DFT results

triclinic C$_{14}$H$_{15}$NO$_{2}$S in No. 2 by r2SCAN+rVV10 -> distance to the next valence band 0.33 eV
orthorhombic Cs$_{2}$Te$_{5}$ in No. 63 by r2SCAN+rVV10 -> distance to the next valence band 0.20 eV
rhombohedral Na$_{3}$Tm$_{3}$ZrS$_{8}$ in No. 166 by r2SCAN -> distance to the next valence band 0.00 eV
orthorhombic Ba$_{3}$GeO$_{4}$ in No. 31 by r2SCAN -> distance to the next valence band 0.00 eV
monoclinic C$_{7}$H$_{6}$ClNO$_{3}$S in No. 14 by r2SCAN+rVV10 -> distance to the next valence band 0.00 eV
monoclinic C$_{12}$H$_{17}$NO$_{4}$ in No. 15 by r2SCAN+rVV10 -> distance to the next valence band 0.00 eV
tetragonal TlLa$_{5}$S$_{8}$ in No. 82 by r2SCAN -> distance to the next valence band 0.76 eV
monoclinic TbP$_{5}$O$_{14}$ in No. 14 by r2SCAN -> distance to the next valence band 0.00 eV
triclinic Na$_{4}$NpO$_{4}$(OH)$_{3}$·2H$_{2}$O in No. 2 by r2SCAN -> distance to the next valence band 0.00 eV
triclinic ordered In$_{0.5}$Ga$_{1.5}$O$_{3}$ in No. 2 by r2SCAN -> distance to the next valence band 0.01 eV
trigonal Nd$_{2}$O$_{2}$Se in No. 164 by r2SCAN -> distance to the next valence band 0.00 eV
rhombohedral Li$_{4}$Pb$_{3}$O$_{8}$ in No. 166 by r2SCAN -> distance to the next valence band 0.05 eV
tetragonal Na$_{5}$AuO$_{2}$Se in No. 123 by r2SCAN -> distance to the next valence band 0.00 eV
monoclinic AgZnGaTe$_{3}$ in No. 8 by r2SCAN+rVV10 -> distance to the next valence band 0.36 eV
monoclinic Tl$_{3}$Pb$_{2}$NbS$_{6}$ in No. 12 by r2SCAN+rVV10 -> distance to the next valence band 0.42 eV
monoclinic C$_{19}$H$_{12}$INO in No. 4 by r2SCAN+rVV10 -> distance to the next valence band 0.00 eV